Calculated properties

formula	symmetry	system	theory	remark	result
K-Sn-Bi compound K5SnBi3	#14	-	r2SCAN+rVV10 shifted to the HSE06 gap	-	static refractive index n(0) 3.18; electronic contribution to the dielectric constant 10.1; real part of the complex refractive index at 589 nm 3.16; birefringence Δn at long wavelengths 0.044; Δn at 589 nm 0.481; E_onset (direct absorption, α = 1/μm) 0.66 eV
europium ruthenium hydride Eu2RuH6	#225	-	DFT-r2SCAN	-	bulk elastic modulus 56 GPa
cesium lutetium fluoride CsLuF4	#63	-	r2SCAN shifted to the HSE06 gap	-	refractive index n along [100] at λ = 589 nm 1.44; b-axis refractive index at 589 nm 1.45; refractive index at 589 nm for light polarized along c 1.44
Pd-Cu-Au-Zn compound PdCuAuZn	#216	-	DFT-r2SCAN	elastically unstable	calculated density 12.6 g/cm³
KAuSe5	Ibam	-	DFT-HSE06	-	theoretical smallest direct band-gap energy Eg,dir 1.78 eV; theoretical band gap with SOC 1.75 eV; theoretical lowest direct energy gap with spin–orbit effects 1.75 eV
Ru2Ca2Si2B	#12	-	DFT-r2SCAN	-	second-order elastic constant C44 51.0 GPa; second-order elastic constant C55 63.6 GPa; second-order elastic constant C66 70.1 GPa; second-order elastic constant C15 -21.4 GPa; second-order elastic constant C25 8.7 GPa; second-order elastic constant C35 22.6 GPa
strontium gallium phosphide Sr3Ga2P4	#58	-	r2SCAN + spin-orbit coupling	-	SOC-induced valence-band spin splitting 0.00 meV; valence-band spin-splitting strength αv 0.00 eV Å; CB spin splitting 0.00 meV; spin-splitting coefficient α for conduction electrons 0.00 eV Å
rhombohedral FeBiO3	#161	-	r2SCAN+U	-	average Bader volume of Bi 17.8 Å3; average Bader volume of Fe 7.7 Å3; average Bader volume of O 12.4 Å3
Cs3YSb2Te6	C2/m	-	r2SCAN+rVV10	-	theoretical energy band gap 1.6 eV
Sc3SbSe2	C2/c	-	DFT-r2SCAN	-	ε2 at 0.5 eV excluding the intraband (Drude) term 23; ε2 at 0.75 eV excluding the intraband (Drude) term 6.5; ε2 at 1 eV excluding the intraband (Drude) term 3.5; ε2 at 1.25 eV excluding the intraband (Drude) term 3.2; ε2 at 1.5 eV excluding the intraband (Drude) term 4.1; ε2 at 2 eV excluding the intraband (Drude) term 5.9
Y2AsSe	#166	-	DFT-r2SCAN	-	Y-site Vzz 0.42 ×10²¹ V/m²; electric field gradient asymmetry η at the yttrium nucleus 0.00; As-site Vzz 1.15 ×10²¹ V/m²; electric field gradient asymmetry η at the arsenic nucleus 0.00; As quadrupolar coupling constant CQ (absolute value) 8.63 MHz; highest ν_NQR(As) 4.32 MHz
sodium lithium cerium chloride NaLiCeCl6	#163	-	r2SCAN + spin-orbit coupling	-	SOC-induced valence-band spin splitting 0.00 meV; valence-band spin-splitting strength αv 0.00 eV Å; CB spin splitting 0.00 meV; spin-splitting coefficient α for conduction electrons 0.00 eV Å
nickel phosphide NiP4	#12	-	DFT-r2SCAN	-	dNN(P–P) 2.20 Å; closest Ni–P contact distance 2.24 Å
Mg-Ag-Ga compound Mg5AgGa2	#55	-	DFT-r2SCAN	-	plasma energy 5.82 eV; RMS Fermi velocity 8.63 ×10⁵ m/s; ρ0 × λ 13.3 ×10⁻¹⁶ Ω m²; ωp,min 5.24 eV; maximum plasma frequency 6.22 eV; ρλ along the most favorable axis 12.3 ×10⁻¹⁶ Ω m²
SrCuAu4Ga2	R-3m	-	DFT-r2SCAN	-	average Bader volume of Sr 19.4 Å3; average Bader volume of Cu 10.9 Å3; average Bader volume of Au 23.8 Å3; average Bader volume of Ga 15.5 Å3
La-Pd-Ga compound La5PdGa2	#55	-	DFT-r2SCAN	-	unscreened Drude plasma energy 1.92 eV; lowest bare plasma energy over all polarisations 1.70 eV; position of the lowest plasmon resonance 11.64 eV; localized surface plasmon resonance quality factor −ε1/ε2 at 633 nm 0.27; αs (opaque sample) 39 %; visible transmittance T_vis at a film thickness of 10 nm 25 %
TiGeSi	#15	-	DFT-r2SCAN	-	dNN(Si–Si) 2.56 Å; closest Ti–Ge contact distance 2.58 Å
Y-Mg-Rh-Au compound YMgRhAu	#216	-	DFT-r2SCAN	-	ε2 at 3 eV excluding the intraband (Drude) term 7.2; ε2 at 5 eV excluding the intraband (Drude) term 6.7
strontium gold zinc germanide Sr2Au4ZnGe3	#115	-	DFT-r2SCAN	-	formation energy from the elements -0.5 eV atom⁻¹
bismuth cobalt oxide Bi11Co2O20	#1	-	r2SCAN+U	-	electron effective mass mn* (density of states) 2.9 mₑ; effective density of states for electrons at T = 300 K 1.3e+20 cm^-3; E(next same-spin CB) − E(lowest CB) 0.07 eV; opposite-spin CB edge relative to the overall CB minimum 0.17 eV; hole mass 1.7 mₑ; valence-band density-of-states effective mass 1.0 mₑ
La2Ge2Te	R-3m	-	r2SCAN+rVV10	-	La 5d orbital occupancy per atom 2.1; La 4f orbital occupancy per atom 0.2; occupied La 4f band center relative to the Fermi level -1.93 eV; Ge 4s orbital occupancy per atom 1.3; occupied Ge 4s band center relative to the Fermi level -8.68 eV; Ge 4p orbital occupancy per atom 2.7
Ag3RbGeS4	#11	-	r2SCAN+rVV10	-	energy offset between the first and second valence bands 0.09 eV
Pt3CuB	C2/m	-	DFT-r2SCAN	-	colour parameter L* 81; colour parameter a* -1; CIELAB b* 10; chroma C* 10
EuK2IO6	#225	-	DFT-r2SCAN	-	NV (300 K) 2e+20 cm^-3; energy separation to the next valence band of the same spin 0.00 eV; separation of the valence-band edges of the two spin channels 0.13 eV
yttrium manganese tin germanide YMn6Sn4Ge2	#191	-	DFT-r2SCAN	-	modulus of elasticity in shear 56.0 GPa; elastic modulus 131 GPa; Poisson ratio (ν) 0.17; calculated density 7.41 g/cm³; bulk modulus 64.3 GPa; Ranganathan–Ostoja-Starzewski anisotropy index 0.13
Ag-Au-Zn compound AgAuZn4	#12	-	DFT-r2SCAN	-	average Bader volume of Ag 17.4 Å3; average Bader volume of Au 20.9 Å3; average Bader volume of Zn 13.0 Å3
bismuth titanium sulfide BiTiS2	#13	-	DFT-r2SCAN	-	theoretical energy band gap 0.0 eV
ScYTeSe	#160	-	DFT-r2SCAN	-	average volume per atom 25 Å^3/atom
Ag3CoC6N6	#162	-	DFT-r2SCAN	-	electron effective mass mn* (density of states) 5.2 mₑ; effective density of states for electrons at T = 300 K 3e+20 cm^-3; energy separation between the two lowest conduction bands 0.00 eV; hole mass 2.3 mₑ; valence-band density-of-states effective mass 3.9 mₑ; NV (300 K) 1.9e+20 cm^-3
La2YPt3Ge4	P-4m2	-	DFT-r2SCAN	-	R at λ = 450 nm 46 %; R at λ = 550 nm 45 %; R at λ = 633 nm 50 %; R at λ = 650 nm 51 %
lanthanum magnesium antimonide LaMgSb3	#57	121Sb Mössbauer spectrum	r2SCAN+rVV10	-	site-averaged isomer shift δIS (rel. to InSb) -0.47 mm/s
MnN2H4SO4	#56	-	DFT-r2SCAN	-	pressure derivative of the band gap -64.0 meV/GPa; theoretical derivative of the band gap with respect to ln V 2.38 eV; theoretical direct-gap volume deformation potential aV 2.95 eV; slope of ln(magnetic moment) vs. ln(volume) 0.01; bulk modulus 37.1 GPa